DFT results

We ran transition-state theory on r2SCAN+rVV10 (no better than guessing on published processes) on the initial uptake of bis(ethylcyclopentadienyl)ruthenium after the inhibitor butanoic acid (100 Pa; a full layer wherever it stays) on bare Ru(0001) surface relative to amorphous SiO2 with 4.1 OH nm⁻² (precursor partial pressure 10 Pa) (remark: this method missed its lab check on sticking probabilities; first steps on ideal surfaces, not a film's selectivity; one patch of a glass that a learned potential made; the slab has a lower form; this approach missed its lab check on selectivity; uptake on Ru(0001) is rough; uptake on SiO2 is rough) and found that its log10[uptake rate on Ru(0001) / uptake rate on SiO2] at 150 °C is -0.6 and its log10[uptake rate on Ru(0001) / uptake rate on SiO2] at 250 °C is -0.1.